Computed values

r2SCAN meta-GGA run on quartz (SiO2) (space group P3221), V_Si-Sn_Si complex, spin magnetic moments of 0 and 1 μB in charge states 0 and -1, respectively (remark: a lower electronic state was found; the same atoms are lower as another defect; such energies were too low in their lab check) finished: vertical emission energy if radiative (electron capture at charge 0) = 1.59 eV, vertical photoionization energy (electron release from charge -1) = 6.36 eV, vertical emission energy if radiative (hole capture at charge -1) = 0.25 eV, vertical photoionization energy (hole release from charge 0) = 5.02 eV
DD-PBE0 on HSE06 geometries run on hexagonal GaN, P_N-Mn_Ga complex, charge +2, spin 1, about C3v symmetry, nucleus: Mn with 3 N at 1.80 Å and 1 P at 2.16 Å, part of the defect and with the most spin (remark: not checked against measurements) finished: quadrupole coupling eQVzz/h of ⁵⁵Mn = 5.29 MHz